crystal & space group & theory & remark & formation energy [eV atom⁻¹] \\
\hline
Sr2Pt2In & Immm & DFT-r2SCAN & - & -0.88 \\
Hf$_{5}$Au & P4/mmm & DFT (LDA) & doubtful: it includes the strain energy of another functional's geometry & -0.17 \\